First-principles data

zirconium tungsten silicide (Zr2WSi2) (space group P4/mbm, tetragonal), (100) facet, 6.7 Å film
functional: PET-OMat-S (machine-learned potential)
specific surface energy: 2.4 J/m²